DFT results

According to HSE06, Sr<sub>3</sub>Sc<sub>2</sub>O<sub>5</sub>Cl<sub>2</sub> (space group I4/mmm) has a volume of 16.7 Å³ per atom.